PBEsol gives Cs4RbAuO2S [P4/mmm, No. 123] an elastic modulus C33 of 58.89 GPa, an elastic modulus C44 of 5.06 GPa, a Voigt-Reuss-Hill Poisson ratio ν_VRH of 0.334, a longitudinal sound velocity vl (polycrystalline) of 2.705 km/s, a transverse elastic wave velocity in the polycrystal of 1.351 km/s and a Debye temperature (elastic) of 138.4 K. HSE06 predicts that YAuSTe [R-3m, No. 166] has a calculated direct band gap of 0.588 eV. r2SCAN gives AuCuO [P21/m] (+1% biaxial strain in the (100) plane) a strain energy per atom of 0.333 meV/atom and an average in-plane normal stress (+ tensile, − compressive) of 0.444 GPa. r2SCAN predicts that Pt2Si3 [P63/mmc, No. 194] (biaxial ε∥ = +2%, (10-10) plane) has a volume per atom of 16.2 Å3/atom. LDA gives ordered BiSbS0.5Te2.5 [R3m, No. 160] (-1% uniaxial deformation along [11-20]) a calculated electronic band gap of 0.44 eV. PET-OMat-S (machine-learned potential) predicts that ordered SnS0.4Se0.2Te0.4 [I4mm, No. 107] (pressurized to 2 GPa) has a volume per atom of 28.0 Å3/atom. PBEsol gives LaTaN2O [Fmmm, No. 69] (starting from the C2/m structure) a photon energy at which the absorption coefficient reaches 10 μm⁻¹ of 1.485 eV, a R(589 nm) of 33.45 %, an index of refraction n for 589 nm light of 3.489, an Im(ñ) at 589 nm of 0.907, an index of refraction n for 193 nm light of 2.417 and an Im(ñ) at 193 nm of 1.255. SevenNet-0 (machine-learned potential) gives Hf6RhPb2 [P-62m, No. 189] a Hill-averaged shear modulus GH of 20.62 GPa, a Young's modulus E in the Hill approximation of 58.12 GPa, an elastic modulus C11 of 127.8 GPa, an elastic modulus C12 of 97.84 GPa, an elastic modulus C13 of 96.58 GPa and an elastic modulus C33 of 123.1 GPa.